First-principles data

Crystal	Space group	System	Theory	Result
Nb2Co3Zn2	R-3m	spins ferromagnetic	GGA-PBEsol	elastic constant C12 142.2 GPa; elastic constant C13 102.4 GPa; elastic constant C33 260.1 GPa; elastic constant C44 23.35 GPa; Poisson's ratio (Hill average) 0.382; longitudinal speed of sound in a polycrystal 5.134 km/s
InSeS	P21/c	-	GGA-PBEsol	mean electron effective mass 0.42 m_e
WCu8	I4/mmm	on the lattice of WNi8	PET-OMat-S (machine-learned potential)	bulk modulus 251 GPa
MgZrRuRh	P4/nmm	-	HSE	calculated band gap 0.00 eV